{"formula": "B2Rh3Y", "sg": "P6/mmm, hexagonal", "xc": "PBE", "net magnetic moment [μB/atom]": 0.0}
{"formula": "Ga2LaPd", "sg": "Cmcm, orthorhombic", "xc": "r²SCAN", "net magnetic moment [μB/atom]": 0.0}
{"formula": "IrSi3As3", "sg": "Cm", "xc": "r2SCAN+rVV10", "density [g/cm³]": 6.46, "energy above competing phases [meV/atom]": -30, "cohesive energy [eV/atom]": 4.81}
{"formula": "Na2AuF5", "sg": "Immm", "xc": "r²SCAN", "density [g/cm³]": 5.00, "cohesive energy [eV/atom]": 3.34}
{"formula": "Al2Mo7O18V3", "sg": "P1, triclinic", "xc": "r2SCAN+U", "net magnetic moment [μB/atom]": 0.1}
{"formula": "F8LiSrW", "sg": "I-4, tetragonal", "xc": "r2SCAN+U", "net magnetic moment [μB/atom]": 0.1}
{"formula": "RuC3O3Br2", "sg": "C2/m", "xc": "r2SCAN+rVV10", "volume [Å³/atom]": 19}
{"formula": "LiYSi", "sg": "P-62m", "xc": "PBE", "net magnetic moment [μB/atom]": 0.0}
{"formula": "FSTi2", "sg": "P-6m2, hexagonal", "xc": "PBE", "formation energy [eV/atom]": -1.5}
{"formula": "BeMgTe4Zn2", "sg": "I-4, tetragonal", "xc": "r2SCAN+rVV10", "density [g/cm³]": 5.03, "energy above competing phases [meV/atom]": 28, "cohesive energy [eV/atom]": 3.00}
{"formula": "Rb2Tl2In", "sg": "Fmm2", "xc": "r2SCAN+rVV10", "volume [Å³/atom]": 38}
{"formula": "In2PbSe4", "sg": "Cccm, orthorhombic", "xc": "r2SCAN+rVV10", "volume [Å³/atom]": 28}
{"formula": "Fe3Mn3P2Si", "sg": "P-62m, hexagonal", "xc": "r²SCAN", "formation energy [eV/atom]": -0.5}
{"formula": "Ti2SBr2", "sg": "C2/m", "case": "double counting: following, kelvin: 600", "xc": "PBEsol+DMFT at 600 K, paramagnetic", "paramagnet's gap by DMFT [eV]": 0.0, "mass enhancement by DMFT": 1.6, "electronic heat capacity coefficient γ by DMFT, per formula unit [mJ/(mol K²)]": 12.2, "paramagnet's largest lasting local moment along one axis by DMFT [μB]": 0.5, "largest instantaneous local moment along one axis by DMFT [μB]": 1.67}
{"formula": "PbMnO3 (lead manganite)", "sg": "R3, rhombohedral", "xc": "r2SCAN+U", "density [g/cm³]": 7.77}
{"formula": "NaBaP", "sg": "P-62m", "xc": "HSE06", "calculated least direct gap [eV]": 1.56}